First-principles data

isolated slab with 3 metal-atom layers built from bulk non-polar Pbcn ZrO2 in the (011) orientation, indices based on a 5.0 × 5.6 × 5.2 Å unit cell, bare surfaces / HSE06 on r2SCAN+rVV10 geometries (remark: not checked against measurements) / E_rel of the parent crystal (reference: bulk monoclinic P21/c): 112.1 meV per cation
unsupported (001) nanosheet comprising 8 cationic layers of orthorhombic Pca21-Hf0.5Zr0.5O2, slab with 2 O replaced per side in a 26 Å² cell (2 F per replaced atom), c as the polar axis, Hf planes alternating with Zr planes, positive/negative faces defined as cut / r2SCAN+rVV10 (remark: not checked against measurements) / E_rel of the parent crystal (reference: bulk monoclinic P21/c): 39.3 meV per cation
vacuum-separated HfO2 (111) slab containing 5 cation planes and constructed from the cubic structure (space group Fm-3m), adsorbates: none, symmetry: constrained / r2SCAN+rVV10 (remark: not checked against measurements) / E_rel of the parent crystal (reference: bulk monoclinic P21/c): 203.1 meV per cation